Simulation summary

A15 triniobium aluminide [Pm3̄n], Zn_{Nb}, substituted fraction x = 1/24 by HISS -> electronic density of states near the Fermi level (within about 0.4 eV) 0.691 states/eV per atom
Ag₄C₄N₄S₃Te [Pm] by PET-MAD-S 1.6 (machine-learned potential) -> highest Γ-point phonon frequency of the simulation cell 2130 1/cm, alloy formation enthalpy from the Pnnm parent compounds AgCNS and AgCNTe 6.066 meV per atom
RbGdO2 [R-3m], (11-20) surface, 7.0 Å film by r²SCAN -> maximum local spin moment 6.894 μB
germanium-III by GFN1-xTB (tight binding) -> G_VRH 38.23 GPa, Young's modulus (Voigt–Reuss–Hill average) 94.30 GPa, c11 137.2 GPa, c12 32.43 GPa, c13 32.17 GPa, c33 79.44 GPa; vs measured: Ge (Fd-3m): shear modulus = 55 GPa (polycrystal, 298 K), Young's modulus = 138 GPa